DFT results

compound, system, method, remark, ⁶⁷Zn quadrupole coupling C_Q (eQV_zz/h) [MHz]
"InGaZnO4 (amorphous, quench rate = 3 K/ps)", "Zn atom (bonded to 4 O; 3.86 Å from the defect) at an O vacancy holding one H (charge +1; as H on metal; the missing O was bonded to 2 Ga and 2 Zn; nearest metals Zn at 1.6 Å, Zn at 2.2 Å, Ga at 2.3 Å, Ga at 2.6 Å and Ga at 3.5 Å)", LAK on r2SCAN geometries, such values missed their lab check; a learned potential made the glass, 28.9